Compound & Case & Theory & Remark & Transition-state energy E$_{TS}$ referenced to an isolated neutral DB, H$_{2}$(g) and a hole at the germanium valence band edge [eV] \\
\hline
threefold-coordinated Ge atom with one dangling bond and three Ge neighbours, near the interface between Al$_{2}$O$_{3}$ and Ge(001) & 0.6 Å into the Ge from interface 2, the lower (001) face of Ge against Al2O3, total charge +1, reaction: Ge-H + H on an anion → bare Ge + H2 & HSE06 & one path at one site in one model; a doubtful saddle; no saddle lies above both ends; not checked against measurements & 0.39 \\